{"compound": "Sr2BN2F", "space_group": "Pnma, orthorhombic", "method": "r2SCAN meta-GGA", "mean net atomic charge of Sr from Bader analysis [e]": 1.60, "mean net atomic charge of B from Bader analysis [e]": 2.07, "mean net atomic charge of N from Bader analysis [e]": -2.20, "mean net atomic charge of F from Bader analysis [e]": -0.87}
{"compound": "NiRhF6", "space_group": "Fm-3m, cubic", "method": "r2SCAN+U", "electric field gradient (EFG) Vzz at nickel nuclei [×10²¹ V/m²]": -3.37, "asymmetry parameter of the electric field gradient at Ni": 0.00, "modulus of the nickel nuclear quadrupole coupling e²Qq/h [MHz]": 13.2, "highest-frequency Ni NQR line [MHz]": 6.60, "electric field gradient (EFG) Vzz at rhodium nuclei [×10²¹ V/m²]": -25.3, "asymmetry parameter of the electric field gradient at Rh": 0.00}